Calculated properties

formula  space group  case  theory  ΔH_f [eV per atom]
rhombohedral lead molybdenum sulfide (PbMo6S8)  R-3  -  r²SCAN  -0.80
tetragonal Ga4SnSb2Te  I-4  -  HSE  -0.22
Mn5Co4Al9  C2/m  no spin  r²SCAN  -0.15
orthorhombic TiGeO4  Cmcm  -  r²SCAN  -2.44
triclinic Ba7Sr8Mg(O2)16  P1  -  r²SCAN  -2.03
tetragonal BaRu2Ga2B  P4/mmm  -  r²SCAN  -0.47
rhombohedral perovskite LaCuO3  -  -  HSEsol  -2.10
HoVO4  I41/amd  -  r²SCAN  -3.32
V-phase Nb4Ni4Si7  -  -  r²SCAN  -0.65
orthorhombic SiTe3  Pnma  -  r²SCAN  -0.01
orthorhombic BaMg2Au3  Cmcm  -  r²SCAN  -0.67
monoclinic La3Pd4Al7  C2/m  -  r²SCAN+rVV10  -0.77